Computed values

1. rock-salt HfC (space group Fm-3m), (001) surface, 6.9 Å film: vdW-DF2 density of states within about 0.2 eV of the Fermi level 0.168 states/eV per atom
2. monoclinic Bi1 In1 Sb2 Te6 (space group Cm), two-dimensional crystal, layer count 1: PBE+D3(BJ) (remark: doubtful) electron affinity 4.6 eV
3. hexagonal Ga3 In1 N4 (space group P63mc), neutral Ga self-interstitial, 48-atom cell, μ_i = μ_i(pure element): PBE+D3(BJ) (remark: doubtful: it includes the strain energy of another functional's geometry) formation energy 6.7 eV
4. ζ-Nb4C3: GGA-PBEsol lattice constant a 3.123 Å, lattice constant c 30.43 Å, density 7.904 g/cm³, mean distance to the nearest neighbour 2.181 Å, shortest distance between two atoms 2.149 Å [experiment: a = 3.14, c = 30.1 Å (laitakarite type)]
5. B20 NiSi, (001) slab, 9.0 Å thick: GGA-PBE work function 4.7 eV [experiment: NiSi (Pnma): work function = 4.84 eV]
6. monoclinic Hg3 Se2 Te2 Zn1 (space group Cm), (010) slab, 10.9 Å thick: GGA-PBEsol mean distance to the nearest neighbour 2.573 Å, distance between the film's outermost nuclei 9.433 Å, shortest distance between two atoms 2.388 Å
7. beta-Ga2O3: r²SCAN calculated band gap 2.9 eV [experiment: band gap = 4.7 eV (β)]
8. hcp Ir (space group P63/mmc), (10-10) slab, 14.1 Å thick: rSCAN (remark: doubtful: it includes the strain energy of another functional's geometry) surface energy 2.5 J/m2
9. A15 Mo3Si, neutral Mo vacancy defect, 32-atom supercell: GGA-PBEsol mean outward shift of the defect site's first shell of neighbours -0.040 Å, largest shift of a host atom 0.142 Å
10. φ-AgIn2 (space group I4/mcm), neutral N interstitial defect, 24-atom simulation cell, Ag-rich chemical potentials: GGA-PBE formation energy 1.7 eV
11. Al2InNP2 (space group Pm): r²SCAN (remark: doubtful) hole mass (harmonic mean over directions) 0.482 m_e
12. monoclinic Cd1 S3 Se2 Zn4 (space group Cm): revPBE+D3(BJ) hole mass (harmonic mean over directions) 0.301 m_e